* baddeleyite-type HfO2, Sr-Si pair (Sr_Hf–Si_Hf), charge -1, spin 1/2, about C1 symmetry, nucleus: O with 1 Si at 1.73 Å, 1 Hf at 2.26 Å and 1 Sr at 2.61 Å, 2.08 Å from the atom with the most spin: DFT-HSE06 (remark: this charge is never the stable one) principal component of A(¹⁷O) with the smallest absolute value -4.57 MHz, principal component of A(¹⁷O) with the second-largest magnitude -5.07 MHz, oxygen-17 hyperfine interaction tensor eigenvalue farthest from zero -232 MHz, core spin-polarisation contribution to A_iso(¹⁷O) 64.6 MHz
* alpha-Al2O3 in R-3c, C on Al's site next to Ga on Al's site, charge +3, spin 1, about C1 symmetry, nucleus: O with 4 Al at 1.89 to 2.05 Å, 4.49 Å from the atom with the most spin: DFT-HSE06 principal component of A(¹⁷O) with the smallest absolute value 1.91 MHz, principal component of A(¹⁷O) with the second-largest magnitude 2.09 MHz, oxygen-17 hyperfine interaction tensor eigenvalue farthest from zero -55.8 MHz, core spin-polarisation contribution to A_iso(¹⁷O) 16.1 MHz